Computed values

- orthorhombic Zr2MoGe6 [C222, #21]: PBEsol θD from the mean sound velocity 465.4 K
- SrYAu2Zn2 [C2/m]: PBEsol θD from the mean sound velocity 182.2 K
- monoclinic Au2GaTe3 [Cc, #9]: PBEsol θD from the mean sound velocity 150.7 K
- monoclinic InAl2C [C2/m, #12]: PBEsol θD from the mean sound velocity 424.9 K
- V3NiPt [Cmcm]: PET-OMat-S (machine-learned potential) θD from the mean sound velocity 310.0 K
- monoclinic MnBeTe2 [Cm, #8]: MACE-MPA-0 (machine-learned potential) (remark: not the ground state) θD from the mean sound velocity 237.8 K
- hexagonal Ti3PdPt2In3 [P-6, #174]: MACE-MPA-0 (machine-learned potential) θD from the mean sound velocity 244.0 K
- Ag2Te2Se [C2/m]: PBEsol θD from the mean sound velocity 109.0 K